Computed values

Q: What does PBE give for FeCr4Zr9 [P6_3/mmc]?
A: The lattice constant a is 8.709 Å and the lattice constant c is 8.003 Å.

Task: estimate the PBEsol result for AlGaInSb3 [Imm2] (uniaxial [001] strain of -0.5%).
Answer: lattice constant a 4.442 Å, lattice constant b 4.449 Å, lattice constant c 18.60 Å, density 5.210 g/cm³, mean distance to the nearest neighbour 2.688 Å and shortest distance from Ga to its first shell of neighbours 2.663 Å